r²SCAN+rVV10 run on ThCCl [C2/m, #12] finished: theoretical density = 7.14 g/cm^3, ΔE vs. competing phases = -74 meV per atom, cohesive energy Ec = 6.61 eV atom⁻¹, DOS at EF = 0.37 per eV per atom
r²SCAN+rVV10 run on VLiRb₂I₆ [C2/m, #12] finished: formation energy from the elements = -1.2 eV atom⁻¹
r2SCAN meta-GGA run on Y2Fe2Co9Ni6 [R-3m] finished: maximum atomic magnetic moment μ_max = 2.95 μB, magnetisation μ0M = 1.15 T, absolute spin polarisation at the Fermi level = 60 %, ferromagnetic stabilization energy relative to the lowest competing magnetic order = 127.7 meV per magnetic atom
HSE06 hybrid DFT run on Hg₃TeI₄ [P1, #1] finished: calculated band gap = 2.1 eV
r2SCAN meta-GGA run on HfSc₂CdO₆ [R3, #146] finished: formation energy from the elements = -3.3 eV atom⁻¹
r2SCAN meta-GGA run on Be₃Co [Pm3̄m, #221] finished: formation energy from the elements = -0.2 eV atom⁻¹
r2SCAN meta-GGA run on CrFeO₄ [I4̄, #82] finished: formation energy from the elements = -1.7 eV atom⁻¹
r2SCAN meta-GGA run on MnVB₈ [P2/m, #10] finished: volume per atom = 7 Å3/atom
r2SCAN meta-GGA run on Li2Au2In [P41212] finished: formation energy from the elements = -0.4 eV atom⁻¹
r2SCAN meta-GGA run on MoKF₄ [Immm, #71] finished: maximum atomic magnetic moment μ_max = 1.11 μB, magnetisation μ0M = 0.00 T, ferromagnetic stabilization energy relative to the lowest competing magnetic order = -164 meV per magnetic atom
HSE06 hybrid DFT run on Tl3CdF5 [P4/nmm] finished: calculated band gap = 3.6 eV
DFT-LDA run on Zn₂Rh₄KP₂ [P4/mmm, #123], compare: mixture finished: volume in the local-density approximation = 15.87 Å3/atom, formation energy in the local density approximation = -0.579 eV atom⁻¹
r2SCAN meta-GGA run on NaCuF4 [C2/m] finished: volume per atom = 13 Å3/atom
PBE0 run on ThCaF₆ [P6̄m2, #187] finished: calculated band gap = 8.6 eV
r²SCAN+rVV10 run on CrOF₂ [Cc, #9] finished: formation energy from the elements = -2.6 eV atom⁻¹
r2SCAN meta-GGA run on ThNF [R3̄m, #166] finished: formation energy from the elements = -3.1 eV atom⁻¹